First-principles data

r2SCAN meta-GGA gives Al substituting for Si neighboring a H interstitial defect in 4H-silicon carbide a metastable double acceptor level (-1/-2) above Ev of 1.30 eV.